Calculated properties

Q: What does PBEsol give for monoclinic Li₂HgSiS₃Se (Cc)?
A: The direction-averaged hole mass m_h (harmonic mean) is 0.748 m0 and the E − E(Cm order, 67% unlike pairs) is 5.514 meV/atom.

Q: What does PBEsol give for rhombohedral indium oxide (remark: doubtful)?
A: The direction-averaged hole mass m_h (harmonic mean) is 1.623 m0.

Q: What does r2SCAN+SOC give for orthorhombic BaSrHfS₄ (Cmmm) (+0.5% equibiaxial strain in (001)) (remark: doubtful)?
A: The direction-averaged hole mass m_h (harmonic mean) is 0.890 m0.

Q: What does r2SCAN give for orthorhombic TeSeO₄ (Ima2)?
A: The direction-averaged hole mass m_h (harmonic mean) is 1.551 m0.